Task: estimate the LDA on r2SCAN+rVV10 geometries result for wurtzite ZnO with a proton bonded to O at its 180° (21$\bar{3}$0) domain wall (IDB*, kink density 1 per 2.5 cells, wall displacement via kink migration, charge +1, wall coverage one defect per 89 Å²) (remark: not checked against measurements; the defect partly reverses its neighbours; uncorrected for its images' field, which can attract the wall).
Answer: energy of attraction between the defect and the domain wall (negative if they repel) 0.390 eV and magnitude of the defect energy difference between the two domains 0.000 eV